First-principles data

| formula | symmetry | case | functional | remark | result |
|---|---|---|---|---|---|
| Sr2TiPbO6 | P2_1/c | neutral V(Pb), supercell size: 40 atoms, reference: pure elements | r2SCAN | - | E_form 7.7 eV |
| InBi3Te4 | I4/mmm | (100) face, 6.4 Å slab | PBEsol | doubtful | near-Fermi-level density of states (DOS, window half-width ≈ 0.2 eV) 0.704 states/eV per atom |
| La4As2SbBi | P2/m | Sr substituting for La (next to 3 As, 2 Bi and 1 Sb), 1 in 16 | r2SCAN+D3(BJ) | - | near-Fermi-level density of states (DOS, window half-width ≈ 0.4 eV) 0.314 states/eV per atom |
| RuCoNi2 | P-6m2 | (11-20) face, 6.4 Å slab | PBEsol | - | γ_surf 2.8 J/m^2 |
| ZrTi4Ir | C2/m | (100) face, 12.1 Å slab | PBEsol | - | work function Φ 3.5 eV |
| ZrRhAs | P31m | neutral V(Zr), supercell size: 27 atoms, reference: pure elements | r2SCAN+rVV10 | doubtful: it includes the strain energy of another functional's geometry | E_form 2.8 eV |
| Zr3RhGa5 | P31m | - | PBEsol | - | near-Fermi-level density of states (DOS, window half-width ≈ 0.4 eV) 0.413 states/eV per atom |
| Ru4Rh3Ni | P-6m2 | - | r2SCAN | - | formation energy per atom 0.0 eV/atom |
| Zn4SSe3 | Amm2 | Te(S), 16.7% Te doping | MN15 | - | calculated widest band gap in the vicinity of the Fermi level 3.737 eV; calculated ε(lowest unoccupied) − ε(highest occupied) 3.737 eV |
| Ti4GaC2 | Cmcm | - | HSE06 | - | near-Fermi-level density of states (DOS, window half-width ≈ 0.4 eV) 0.367 states/eV per atom |
| In3Ga3AsSb5 | Cm | neutral In(Ga) (next to 4 Sb), supercell size: 36 atoms, reference: pure elements | PBEsol | - | E_form 0.0 eV |
| Ba2BiNbO6 | C2/c | Zr(Bi), 1 of 4 replaced | mBEEF | - | total spin magnetic moment of the cell 1 Bohr magnetons; maximum local spin moment 0.580 Bohr magnetons |